Cu<sub>4</sub>SnSb (space group C2/m), on the lattice of Au4SnSb by PBEsol → mean NN distance 2.595 Å, average of the 8 shortest interatomic distances from the Cu site 2.897 Å
LaCaSi4 (space group I-4m2), on the lattice of SrCaSi4 by r2SCAN → mean NN distance 2.595 Å, average of the 12 shortest interatomic distances from the La site 3.239 Å
MoNi<sub>2</sub>Ga (space group P4/mmm), on the lattice of MoNi2Al by r2SCAN → mean NN distance 2.509 Å, average of the 12 shortest interatomic distances from the Ga site 2.537 Å
Al<sub>5</sub>P<sub>3</sub>BiSb (space group R3m), +5.4% shear strain between [1-100] and [0001] by r2SCAN → mean NN distance 2.452 Å, smallest first-neighbour distance of bismuth 2.619 Å, first-shell Bi bond distance (max.) 2.728 Å
ordered Ta<sub>0.2</sub>Nb<sub>0.8</sub>N (space group Amm2), on the lattice of TaW4N5 by r2SCAN → mean NN distance 2.190 Å, average of the 6 shortest interatomic distances from the Nb site 2.201 Å
In2GaPSb2 (space group P-4m2), on the lattice of In2GaAsSb2 by r2SCAN → mean NN distance 2.674 Å, average of the 4 shortest interatomic distances from the P site 2.637 Å
wurtzite indium phosphide, +1.5% shear strain between [11-20] and [0001] by HSE06 → mean NN distance 2.550 Å, smallest first-neighbour distance of indium 2.550 Å, first-shell In bond distance (max.) 2.562 Å
NbPtGa (space group F-43m), +2% uniaxial strain along [001], other dimensions held by r2SCAN → mean NN distance 2.627 Å, smallest first-neighbour distance of gallium 2.627 Å, first-shell Ga bond distance (max.) 2.627 Å
Au<sub>2</sub>C (space group P6<sub>3</sub>/mmc), on the lattice of Au2B by PBEsol → mean NN distance 2.293 Å, average of the 6 shortest interatomic distances from the C site 2.293 Å
Ti<sub>5</sub>MoN<sub>6</sub> (space group P-62m), on the lattice of W5MoN6 by r2SCAN → mean NN distance 2.188 Å, average of the 6 shortest interatomic distances from the Ti site 2.191 Å
AgSn<sub>2</sub> (space group Fm-3m), +1.6% biaxial strain in the (111) plane, other dimensions held by r2SCAN → mean NN distance 2.939 Å, smallest first-neighbour distance of tin 2.939 Å, first-shell Sn bond distance (max.) 2.951 Å
spinel nickel germanate, +2% biaxial strain in the (001) plane, other dimensions held by HSE06 → mean NN distance 1.873 Å, smallest first-neighbour distance of nickel 2.072 Å, first-shell Ni bond distance (max.) 2.102 Å